First-principles data

[r2SCAN meta-GGA] Si dangling bond with mixed back-bonding (two C, one N) near nitrided-SiO2-covered 4H-SiC(11-20), 0.6 Å into the 4H-SiC from interface 1, total charge 0, reaction: Si-H + H2O → Si-OH + H2 (remark: one path at one site in one model; not checked against measurements): E(initial) w.r.t. isolated passivated site (q = 0) + gas-phase H2O = 0.33 eV, energy of the transition state with respect to a lone neutral passivated site and a free H2O molecule = 1.40 eV, energy of the final configuration relative to an isolated uncharged passivated centre and one H2O molecule in vacuum = -0.10 eV
[HISS] undercoordinated Si atom with three Si neighbours near the interface of a HfO2/SiO2 stack on Si(001), 0.6 Å into the Si from interface 4, the lower (001) face of Si against SiO2, total charge 0, reaction: Si-F + H2O → Si-OH + HF (remark: one path at one site in one model; not checked against measurements): E(initial) w.r.t. isolated passivated site (q = 0) + gas-phase H2O = 0.38 eV, energy of the transition state with respect to a lone neutral passivated site and a free H2O molecule = 1.81 eV, energy of the final configuration relative to an isolated uncharged passivated centre and one H2O molecule in vacuum = 0.72 eV
[HSE06 hybrid DFT] undercoordinated Si atom with three O neighbours near the interface in model 2 of SiO2 on Si(001), 2.6 Å into the amorphous SiO2 from interface 1, total charge 0, reaction: Si-H + H2O → Si-OH + H2 (remark: one path at one site in one model; not checked against measurements): E(initial) w.r.t. isolated passivated site (q = 0) + gas-phase H2O = -0.12 eV, energy of the transition state with respect to a lone neutral passivated site and a free H2O molecule = 1.77 eV
[HSE06 hybrid DFT] SiO2 on biaxially strained Si0.75Ge0.25(001) (in-plane lattice constant of Si), Si dangling bond (backed by two Si and one Ge, a centre of the Pb family) near the interface, 0.9 Å into the Si0.75Ge0.25 from interface 1, total charge 0, reaction: Si-H + H2O → Si-OH + H2 (remark: one path at one site in one model; an end point may not be fully relaxed; the reactants have a lower arrangement; not checked against measurements): E(initial) w.r.t. isolated passivated site (q = 0) + gas-phase H2O = 0.23 eV